Simulation summary

| crystal | symmetry | system | functional | result |
|---|---|---|---|---|
| δ-tungsten mononitride | P-6m2, hexagonal | +1.6% isotropic strain within the (0001) plane | revPBE | mean density of states in a window of roughly ±0.2 eV centred on EF 0.507 states/eV per atom; average Fermi velocity 7.024 10⁵ m/s |
| ScVSe2Te2 | P-6m2 | +2% biaxial strain in the (0001) plane | PBE+D3(BJ) | V/N 23.8 Å³/atom |
| rhombohedral Hf3Nb2C5 | R-3m, rhombohedral | at 5 gigapascals | PET-OMAD-S (machine-learned potential) | V/N 11.5 Å³/atom |
| orthorhombic LiAsWO6 | Imma, orthorhombic | - | DFT (r2SCAN) | CBM effective mass 1.19 m₀ |
| tetragonal hafnium germanate (HfGeO4) | P-421m, tetragonal | - | revTPSS | hole effective mass (harmonic mean over directions) 1.844 m₀ |
| tetragonal NbAl2 | I4/mmm, tetragonal | at 3 gigapascals | DFT (PBEsol) | V/N 15.8 Å³/atom |
| cubic B3AlN4 | P-43m, cubic | - | DFT (PBEsol) | V/N 7.0 Å³/atom |
| rhombohedral GaAlO3 | R32, rhombohedral | - | DFT (PBEsol) | CBM effective mass 0.31 m₀ |